We ran HISS on Ni2PdSn (space group Cmcm) (on the lattice of Ni2AuSn) and found that its theoretical energy gap is 0.00 eV.
When monoclinic MnReIr10 (space group C2/m) is calculated with MACE-MPA-0 (machine-learned potential), the aggregate shear-wave velocity V_S is 3.207 km/s and the Θ_D (elastic) is 436.3 K.
When tetragonal Co2HfSi2 (space group I4/mmm) (+1.5% (100) biaxial strain) is calculated with HSE06, the density of states within about 0.2 eV of the Fermi energy is 0.290 states/eV per atom, the E(ε) − E(0) is 6.783 meV per atom and the average in-plane stress (tensile positive) is 5.614 GPa.
When trigonal HfZr4Se10 (space group P-3m1) is calculated with r2SCAN+rVV10 (remark: without LO-TO splitting), the ω_max(Γ) is 266 cm^-1.